DFT results

1. alpha-Al2O3 (R-3c), Be on Al's site, charge -1: r²SCAN (remark: such values missed their lab check, which had only other elements) Al 2p binding-energy shift from the defect-free crystal in the initial-state approximation (average of 3 atoms 2.9 Å from the defect center) -0.50 eV, Al 2p binding-energy shift from the defect-free crystal in the initial-state approximation (average of 3 atoms 3.0 Å from the defect center) -0.29 eV, initial-state Al 2p core-level binding energy shift relative to the pristine crystal for an atom 3.1 Å from the defect center -0.99 eV, Al 2p binding-energy shift from the defect-free crystal in the initial-state approximation (average of 3 atoms 3.9 Å from the defect center) -0.67 eV
2. AlN, Al self-interstitial ($\mathrm{Al_{i}}$), net charge +1 e: r²SCAN (remark: such values missed their lab check, which had only other elements) initial-state Al 2p core-level binding energy shift relative to the pristine crystal for an atom 0.0 Å from the defect center -0.29 eV, initial-state chemical shift of the aluminum 2p binding energy, referenced to the perfect host, for the atom with the 3rd highest value among 3 distinct kinds located 2.4 Å from the centre of the defect 0.38 eV, Al 2p binding-energy shift from the defect-free crystal in the initial-state approximation (average of 2 atoms 2.4 Å from the defect center, 2nd highest shift of 3 distinct groups at that distance) 0.78 eV, average Al 2p BE shift vs. the defect-free crystal in the initial-state approximation (2 atoms 2.4 Å from the defect centre, highest-valued of 3 groups at this distance) 0.87 eV, initial-state Al 2p core-level binding energy shift relative to the pristine crystal for an atom 2.5 Å from the defect center 1.04 eV, initial-state Al 2p core-level binding energy shift relative to the pristine crystal for an atom 3.5 Å from the defect center 0.44 eV